Simulation summary

At the RPBE level, O at a vacancy of Ni near Ni on Al's site in Al3Ni5 (space group Cmmm, orthorhombic) (replacing one 4j Al atom, with the a axis shorter than b) (remark: not checked against measurements; probably only metastable against splitting into two defects) shows a formation energy relative to that of off-center O on Al's site, at the 4j Al site of -0.66 eV.